Simulation summary

compound	symmetry	system	method	remark	defect formation energy [eV]
Zr4ScN5	I4/m	neutral V_N defect, 8h position, fractional coordinates 0.1, 0.7, 0, under nitrogen-rich conditions	r²SCAN	-	3.8
Au8Sr3Ge3	Pnnm	neutral V_Ge defect, 2d site (0, 0.5, 0.5), under Ge-rich conditions	r²SCAN	-	0.6
Cr2As	P4/nmm	neutral V_As defect, As-rich conditions	r²SCAN	ends as Cr on As's site beside a vacancy of Cr	2.5
Nb5Si3	I4/mcm	neutral V_Nb defect, Wyckoff 4c, x = 0, y = 0, z = 0, niobium-rich	r²SCAN	-	3.0
CuAu-ordered GaInP2	-	neutral V_P defect, P-rich conditions	r²SCAN	-	3.1
MoNiP	P-62m	neutral Mo vacancy, Mo-rich	r²SCAN	-	0.3
Al5C3N	P6_3mc	neutral V_N defect, N-rich conditions	r²SCAN	-	5.2
Zn3Rh4Nb2	C2/m	neutral V_Zn defect, under Zn-rich conditions, 4i site with fractional coordinates 0.34, 0, 0.44	r²SCAN	-	1.8
Ru2MgO6	P4_2/mnm	neutral V_Mg defect, Mg-rich conditions	r²SCAN	-	7.5
HfZrO4	P-4m2	neutral Zr vacancy, Zr-rich	r²SCAN	-	15.0
L12 PtNi3	Pm-3m	neutral V_Ni defect, Ni-rich conditions	r²SCAN	-	1.3
chalcopyrite CdSiAs2	-	neutral V_As defect, As-rich conditions	r²SCAN	-	2.7
Cu4Ti3	I4/mmm	neutral V_Cu defect, Wyckoff position 4e at (0, 0, 0.43), Cu-rich limit	r²SCAN	-	1.4
Pd2TbGe2	I4/mmm	neutral V_Ge defect, Ge-rich conditions	r²SCAN	-	1.9
Mg2SeS	R-3m	neutral V_Se defect, Se-rich conditions	r²SCAN	-	4.4
InGa2As3	Cc	neutral Ga vacancy, site 4a at 0.0 0.42 -0.0, Ga-rich	r2SCAN+rVV10	ends as As on Ga's site beside a vacancy of As	3.5